First-principles data

La2WO6 [P212121]; r2SCAN meta-GGA; density: 6.92 g/cm³; energy above competing phases: -43 meV/atom; cohesive energy: 6.93 eV/atom
MoBeB [I41md, no. 109]; r2SCAN meta-GGA; density: 6.89 g/cm³; energy above competing phases: 36 meV/atom; cohesive energy: 5.57 eV/atom; states at Fermi level: 0.37 per eV per atom
monoclinic dinitrogen tetraoxide [P21/c, no. 14]; r2SCAN+D4; density: 2.00 g/cm³; energy above competing phases: -65 meV/atom [measured: N2O4 (solid, Im-3): density = 1.979 g/cm³ (78 K)]
CaAg5P [P4/nmm, no. 129]; r2SCAN meta-GGA; density: 7.75 g/cm³; cohesive energy: 3.16 eV/atom; states at Fermi level: 0.172 per eV per atom
NbH3As2O9 [Cc, no. 9]; r2SCAN meta-GGA; density: 3.69 g/cm³; energy above competing phases: 28 meV/atom; cohesive energy: 4.54 eV/atom
Hg2UO4 [P2/m, no. 10]; r2SCAN+rVV10; density: 9.81 g/cm³; energy above competing phases: -10 meV/atom; cohesive energy: 4.69 eV/atom
WTc [Pm-3m, no. 221]; r2SCAN meta-GGA; density: 15.51 g/cm³; energy above competing phases: 52 meV/atom; cohesive energy: 7.07 eV/atom; states at Fermi level: 0.93 per eV per atom
NbO2F [Cc]; r2SCAN+rVV10; density: 4.36 g/cm³; cohesive energy: 6.42 eV/atom [measured: NbO2F (cubic, Pm-3m): density = 4 g/cm³ (298 K)]
Hf4Al11Si [Pmmm, no. 47]; r2SCAN+rVV10; density: 6.51 g/cm³; energy above competing phases: 22 meV/atom; cohesive energy: 4.96 eV/atom; states at Fermi level: 0.31 per eV per atom
Mg2Al2PbC2 [P-3m1, no. 164], no spin; r2SCAN+rVV10; density: 5.31 g/cm³; cohesive energy: 4.37 eV/atom; states at Fermi level: 0.101 per eV per atom
Li11Cu7Sb2 [P-3m1, no. 164]; r2SCAN meta-GGA; density: 4.12 g/cm³; energy above competing phases: 22 meV/atom; cohesive energy: 2.78 eV/atom; states at Fermi level: 0.19 per eV per atom
TlZnCrO4(OH) [Pnma, no. 62]; r2SCAN+rVV10; density: 5.99 g/cm³; energy above competing phases: -12 meV/atom; cohesive energy: 4.29 eV/atom
CsLiAu2Cd [I-4m2, no. 119]; r2SCAN meta-GGA; density: 8.05 g/cm³; energy above competing phases: 83 meV/atom; cohesive energy: 2.35 eV/atom; states at Fermi level: 0.30 per eV per atom
NaTh3PbAs3 [Pm-3m, no. 221]; r2SCAN meta-GGA; density: 8.17 g/cm³; energy above competing phases: 288 meV/atom; cohesive energy: 4.77 eV/atom; states at Fermi level: 0.28 per eV per atom
K3Cu3P2 [Cmcm, no. 63]; r2SCAN+rVV10; density: 3.34 g/cm³; energy above competing phases: 30 meV/atom; cohesive energy: 3.15 eV/atom
wurtzite lithium iodide; GGA-PBEsol; density: 3.50 g/cm³ [measured: LiI (B1, Fm-3m): density = 4.06 g/cm³]
LiAcSb2Se [P4/nmm, no. 129]; GGA-PBEsol; density: 7.10 g/cm³; states at Fermi level: 0.30 per eV per atom
MgRhH2 [P4/mmm, no. 123]; r2SCAN meta-GGA; density: 5.80 g/cm³; energy above competing phases: -15 meV/atom; cohesive energy: 3.36 eV/atom; states at Fermi level: 0.14 per eV per atom
joséite-B (Bi4Te2S); optB86b-vdW; density: 8.21 g/cm³; energy above competing phases: 11 meV/atom; states at Fermi level: 0.02 per eV per atom [measured: density = 8.44 g/cm³ (joséite-B)]
Heusler LiPd2Ga [Fm-3m, no. 225]; r2SCAN meta-GGA; density: 8.90 g/cm³; cohesive energy: 3.85 eV/atom; states at Fermi level: 0.441 per eV per atom
ordered In0.5Al0.5N [Pna21, no. 33]; r2SCAN meta-GGA; density: 5.54 g/cm³; energy above competing phases: 13 meV/atom; cohesive energy: 4.74 eV/atom
BaPtBi [P213, no. 198]; GGA-PBEsol; density: 9.55 g/cm³; states at Fermi level: 0.30 per eV per atom
LaOBr (lanthanum oxide bromide) [P4/nmm, no. 129]; r2SCAN+rVV10; density: 6.13 g/cm³; energy above competing phases: -184 meV/atom; cohesive energy: 6.19 eV/atom [measured: density = 6.11 g/cm³ (PbFCl type, X-ray density from lattice constants, X-ray diffraction)]
TiNb2 [I4/mmm]; r2SCAN meta-GGA; density: 7.32 g/cm³; energy above competing phases: 55 meV/atom; cohesive energy: 5.79 eV/atom; states at Fermi level: 1.88 per eV per atom
YBiNb2O8 [P2, no. 3]; r2SCAN+rVV10; density: 6.73 g/cm³; energy above competing phases: 10 meV/atom; cohesive energy: 6.53 eV/atom
CaIrH6 [R3m, no. 160]; r2SCAN meta-GGA; density: 4.42 g/cm³; energy above competing phases: 277 meV/atom; cohesive energy: 3.09 eV/atom; states at Fermi level: 0.32 per eV per atom
Na2ThTi3O9 [P-3c1, no. 165]; r2SCAN meta-GGA; density: 5.55 g/cm³; energy above competing phases: 17 meV/atom; cohesive energy: 6.42 eV/atom
RbSnBr3 (rubidium tin tribromide) [R-3, no. 148]; r2SCAN+rVV10; density: 3.61 g/cm³; energy above competing phases: 59 meV/atom; cohesive energy: 3.02 eV/atom
WSeBr4 [P-1]; r2SCAN+rVV10; density: 5.47 g/cm³; energy above competing phases: 6 meV/atom; cohesive energy: 3.36 eV/atom
Na6Mg2(CO3)4(SO4) [Fd-3]; r2SCAN meta-GGA; density: 2.62 g/cm³; energy above competing phases: -4 meV/atom; cohesive energy: 5.09 eV/atom [measured: density = 2.588 g/cm³ (tychite)]
CsYO2 [P63/mmc, no. 194]; r2SCAN+rVV10; density: 5.79 g/cm³; energy above competing phases: -61 meV/atom; cohesive energy: 5.68 eV/atom
BaAs4O6S [P6/mmm, no. 191]; rev-vdW-DF2; density: 4.76 g/cm³